First-principles data

According to DFT (LDA), AgCu2InS4 (space group #121) (fixed AgCu2GaS4 cell) has a density of electronic states g(E) within roughly 0.2 eV on either side of the Fermi level of 0.596 states/eV per atom. According to optB88-vdW, Pb5Sn3 (space group #160) has a density of electronic states g(E) within roughly 0.2 eV on either side of the Fermi level of 0.232 states/eV per atom. According to DFT (r2SCAN), BaAuSn (space group #187) has a density of electronic states g(E) within roughly 0.2 eV on either side of the Fermi level of 0.621 states/eV per atom, a Fermi velocity averaged over the Fermi surface of 4.695 10⁵ m/s, a polarization-averaged intraband plasma energy of 3.775 eV, an in-plane Drude plasma frequency of 3.689 eV, a c-axis unscreened plasma energy of 3.940 eV and a direction-averaged ρλ of 20.23 10⁻¹⁶ Ω m². At the optB86b-vdW level, Cr2AlB (space group #194) (+1.6% [11-20] uniaxial strain, lateral dimensions fixed) shows a density of electronic states g(E) within roughly 0.2 eV on either side of the Fermi level of 0.890 states/eV per atom. At the SCAN+rVV10 level, RbSnTe2F (space group P21/m) (on the lattice of RbSnSe2F) shows a density of electronic states g(E) within roughly 0.2 eV on either side of the Fermi level of 0.181 states/eV per atom. At the DFT (r2SCAN) level, HfZrMo2 (space group P4/mmm) (on the lattice of HfTaMo2) shows a density of electronic states g(E) within roughly 0.2 eV on either side of the Fermi level of 1.497 states/eV per atom, a Fermi velocity averaged over the Fermi surface of 4.324 10⁵ m/s, a polarization-averaged intraband plasma energy of 8.199 eV, an in-plane Drude plasma frequency of 8.153 eV, a c-axis unscreened plasma energy of 8.290 eV and a direction-averaged ρλ of 4.255 10⁻¹⁶ Ω m². According to hybrid DFT (HSE06), Ti3TaC (space group #221) has a density of electronic states g(E) within roughly 0.2 eV on either side of the Fermi level of 0.852 states/eV per atom. According to rVV10, ReVS3Te (space group P3m1) has a density of electronic states g(E) within roughly 0.2 eV on either side of the Fermi level of 0.683 states/eV per atom, a spin polarization near the Fermi level of -33.08 %, a Hill-averaged shear modulus GH of 16.54 GPa, a Hill Young's modulus EH of 44.69 GPa, an elastic constant C11 of 119.4 GPa and an elastic constant C12 of 87.61 GPa. At the LDA (VWN) level, AlAgZn (space group #187) shows a density of electronic states g(E) within roughly 0.2 eV on either side of the Fermi level of 0.407 states/eV per atom. According to DFT (r2SCAN), Al4N2PSb (space group #6) has a density of electronic states g(E) within roughly 0.2 eV on either side of the Fermi level of 0.104 states/eV per atom. According to DFT (r2SCAN), AgAl3 (space group #47) has a density of electronic states g(E) within roughly 0.2 eV on either side of the Fermi level of 0.308 states/eV per atom, a Hill-averaged shear modulus GH of 33.52 GPa, a Hill Young's modulus EH of 90.03 GPa, a VRH Poisson's ratio of 0.343, a longitudinal sound velocity vl (polycrystalline) of 5.404 km/s and a transverse sound velocity vt of the polycrystalline aggregate of 2.643 km/s. According to DFT (PBEsol), Zr2ZnIn (space group #65) has a density of electronic states g(E) within roughly 0.2 eV on either side of the Fermi level of 0.725 states/eV per atom, a Fermi velocity averaged over the Fermi surface of 3.534 10⁵ m/s, a Hill-averaged shear modulus GH of 48.27 GPa, a Hill Young's modulus EH of 125.9 GPa, a polarization-averaged intraband plasma energy of 4.317 eV and a direction-averaged ρλ of 12.22 10⁻¹⁶ Ω m².